DFT results

## monoclinic AlCrP2O2N4 (P2_1/m, monoclinic)
DFT-r2SCAN results
ΔHf: -1.38 eV/atom

## trigonal Cu3GaS4 (P3m1, trigonal)
DFT-r2SCAN results
ΔHf: -0.35 eV/atom